When HfSiN₂O (space group #8) is calculated with DFT-PBE, the mean distance from the Hf site to its 4 nearest neighbours is 2.062 Å.

When BaSr₂Ti₃O₉ (space group #123) (+1.5% uniaxial deformation along [110]) is calculated with DFT-PBEsol, the hole mass (harmonic mean over directions) is 1.167 m_e, the energy relative to the unstrained cell is 2.274 meV/atom and the uniaxial stress, positive in tension is 4.238 GPa.

We ran DFT-PBE on CoRh (space group P4/mmm) (at 3 GPa) and found that its lattice constant a is 2.648 Å, its lattice constant c is 10.66 Å, its density is 10.79 g/cm³, its mean distance to the nearest neighbour is 2.535 Å, its shortest distance from Rh to its first shell of neighbours is 2.601 Å and its longest distance from Rh to its first shell of neighbours is 2.695 Å.

When ordered Cd₀.₅Zn₀.₅S (space group #115) (under biaxial strain of +2.25% in the (001) plane, other dimensions fixed) is calculated with PBE+D3, the calculated smallest direct gap is 1.401 eV.

When 2H-SiC (space group #186) (wurtzite input cell) is calculated with DFT-r2SCAN, the energy relative to the R3m structure is 3.45 meV/atom.

When YCd₃ (space group #225) (at 3 GPa) is calculated with DFT-PBEsol, the lowest optical phonon at the zone centre (negative if imaginary) is 109.4 cm⁻¹.

We ran DFT-PBEsol on Sn₂CSi₂ (space group #160) and found that its density is 4.812 g/cm³, its mean distance to the nearest neighbour is 2.276 Å, its lattice constant a is 3.873 Å, its lattice constant c is 48.71 Å and its mean distance from the C site to its 4 nearest neighbours is 2.240 Å.

We ran DFT-r2SCAN on Sb₂Ni₂Al₂O₉ (space group #55) and found that its net moment is 0.2 μB/atom.

We ran DFT-PBEsol on Sr₃Fe₂O₅ (space group #71) (under biaxial strain of -0.5% in the (001) plane) (remark: doubtful) and found that its energy relative to the unstrained cell is 0.528 meV/atom.

When ordered BaZr₀.₅Ti₀.₅O₃ (space group #123) (under biaxial strain of -2% in the (001) plane) is calculated with rigid-ion Morse (force field), the volume is 13 Å³/atom.

When cubic perovskite PbZrO₃ is calculated with DFT-PBE, the mean electron mass is 0.28 m_e.

We ran DFT-PBE on Nb₄SiCN₂ (space group #12) (under biaxial strain of +3% in the (001) plane) and found that its density of states within about 0.2 eV of the Fermi level is 0.434 states/eV per atom, its energy relative to the unstrained cell is 25.88 meV/atom and its mean in-plane stress, positive in tension is 9.537 GPa.